DFT results

We ran DFT (LDA) on rhombohedral Cl6CsI in R-3m (remark: without LO-TO splitting) and found that its highest zone-center phonon is 284 cm⁻¹.

We ran DFT (r2SCAN) on orthorhombic ordered Sr0.5Ca0.5IrFeSi2 in C222 and found that its density of states within about 0.2 eV of the Fermi level is 0.591 states/eV per atom.

When hexagonal CaKP in P-62m is calculated with DFT (r2SCAN), the density is 2.181 g/cm³, the mean distance to the nearest neighbour is 3.108 Å, the lattice constant a is 7.997 Å, the lattice constant c is 4.543 Å and the mean distance from the K site to its 12 nearest neighbours is 3.397 Å.

We ran DFT-PBEsol on tetragonal Ag3AuTi2 in P4mm and found that its lowest optical phonon at the zone centre (negative if imaginary) is 78.84 cm⁻¹.

When trigonal HfN3TiZr in P-3m1 is calculated with PET-OMAD-S (machine-learned potential), the elastic constant C44 is 185.6 GPa, the Poisson's ratio (Hill average) is 0.261, the longitudinal speed of sound in a polycrystal is 6.942 km/s, the transverse speed of sound in a polycrystal is 3.947 km/s and the elastic Debye temperature is 590.2 K.

When orthorhombic CaMgSSe in Amm2 is calculated with revTPSS (remark: doubtful), the hole mass (harmonic mean over directions) is 0.472 m_e.

When rhombohedral C7Hf3Si4 in R3m is calculated with DFT (r2SCAN), the calculated smallest direct gap is 1.321 eV.

When Ag2BiGaSe4 in I-4 is calculated with WC, the volume is 28 Å³ per atom.

We ran DFT-PBEsol on tetragonal GaLiS2 in I-42d and found that its elastic Debye temperature is 332.3 K.

When tetragonal AlCuTa in I4mm is calculated with DFT (r2SCAN), the formation energy is -0.2 eV per atom.

When cubic LiLuNiSn in F-43m is calculated with r2SCAN+rVV10, the calculated band gap is 0.5 eV.

When tetragonal Ru2Sc3Zn in P4/mmm is calculated with PET-OMat-S (machine-learned potential) (remark: without LO-TO splitting), the highest zone-center phonon is 276 cm⁻¹.

When tetragonal CaLi2OSe in P4/mmm is calculated with SevenNet-l3i5 (machine-learned potential), the formation energy is -1.9 eV per atom.

We ran DFT-PBEsol on tetragonal Cl6InSeTl in I-4 (-0.8% strain applied along the [001] axis) and found that its energy relative to the unstrained cell is 0.096 meV/atom and its uniaxial stress, positive in tension is -0.151 GPa.

We ran DFT-PBEsol on cubic NiSbTi in F-43m and found that its formation energy is -0.5 eV per atom.

When orthorhombic ordered BiSBr0.5Cl0.5 in Pmm2 is calculated with rev-vdW-DF2, the volume is 30 Å³ per atom.

When rhombohedral ordered Cd0.8Hg0.2S0.6Te0.4 in R3m (strained +2.25% in shear between [11-20] and [1-100]) is calculated with Stillinger-Weber (force field), the lowest optical phonon at the zone centre (negative if imaginary) is 35.11 cm⁻¹.

We ran DFT (LDA) on cubic GeLiOsTa in F-43m and found that its formation energy is -0.4 eV per atom.

When tetragonal AgInSn2 in P4/mmm is calculated with WC, the density of states within about 0.2 eV of the Fermi level is 0.394 states/eV per atom and the mean Fermi velocity is 9.662 10⁵ m/s.

We ran MACE-MPA-0 (machine-learned potential) on orthorhombic CaHf2MgO6 in Imm2 and found that its shear modulus (Hill average) is 83.97 GPa, its Young's modulus (Hill average) is 216.2 GPa, its Poisson's ratio (Hill average) is 0.287, its longitudinal speed of sound in a polycrystal is 6.393 km/s, its transverse speed of sound in a polycrystal is 3.493 km/s and its elastic Debye temperature is 499.9 K.

When orthorhombic AlGaS2SrTe2 in Pnc2 is calculated with r2SCANh (remark: doubtful: it includes the strain energy of another functional's geometry), the energy of mixing from SrGaAlTe4 and SrGaAlS4 in the P4/nbm structure is 51.52 meV/atom.

We ran r2SCAN+D3(BJ)-ATM on HfSi2C3 in P3m1 and found that its calculated band gap is 1.2 eV.

We ran DFT (LDA) on tetragonal AuCs5O2Se in P4/mmm and found that its elastic constant C33 is 62.14 GPa, its elastic constant C44 is 5.45 GPa, its Poisson's ratio (Hill average) is 0.346, its longitudinal speed of sound in a polycrystal is 2.699 km/s, its transverse speed of sound in a polycrystal is 1.310 km/s and its elastic Debye temperature is 135.1 K.

When rhombohedral Ag3CsK2Sb2 in R-3m is calculated with DD-RSH-CAM, the calculated band gap is 1.9 eV.